Computed values

K2PdHg2Cl8 (C2/m, #12) by SCAN → calculated energy band gap 2.13 eV
Au4In3Sn2Sb (P3m1, #156) by r²SCAN → calculated energy band gap 0.00 eV
Na2SrSnSe4 (I-42m, #121) by LAK → calculated energy band gap 2.62 eV
SnSO3 (P21/m, #11), in the PbSO3 lattice by TPSS → calculated energy band gap 2.82 eV